{"formula": "RbBa2PCl2", "sg": "P6_3/mmc", "xc": "r²SCAN+rVV10", "B_0 [GPa]": 27}
{"formula": "Pd2SbAs2P", "sg": "Pca2_1", "xc": "r2SCAN", "heat of formation [eV atom⁻¹]": -0.3}
{"formula": "Ag7MnV7SiF48", "sg": "C2/m", "xc": "r2SCAN", "calculated density [g/cm^3]": 3.76, "ΔE vs. competing phases [meV per atom]": 14, "E_coh per atom [eV atom⁻¹]": 4.24}
{"formula": "RbCuTe", "sg": "P4/nmm", "case": "(001) face", "xc": "r²SCAN+rVV10", "E_vac − E_VBM [eV]": 1.6}
{"formula": "V7Te", "sg": "F4132", "xc": "r2SCAN", "mean specific surface energy of the Wulff polyhedron [J m-2]": 2.17, "proportion of the equilibrium particle surface occupied by the dominant facet type [%]": 43, "particle flatness (Wulff model)": 1, "particle elongation (Gibbs–Wulff construction)": 1, "Wadell sphericity of the Wulff polyhedron": 0.97, "energy of formation of a 5 nm nanocrystal [eV atom⁻¹]": 0.111}
{"formula": "KMg2RhSb3O11(OH)", "sg": "P-1", "xc": "r2SCAN", "cell volume per atom [Å³/atom]": 12}
{"formula": "KLa2ThSb2Te2", "sg": "R-3m", "xc": "r²SCAN+rVV10", "cell volume per atom [Å³/atom]": 36}
{"formula": "Ti3TaN2", "sg": "Cmcm", "xc": "r2SCAN", "total magnetic moment per atom [μB/atom]": 0.0}